Computed values

- ScAsSe (P4/nmm): r²SCAN with spin-orbit coupling band gap by r2SCAN with spin-orbit coupling 0.00 eV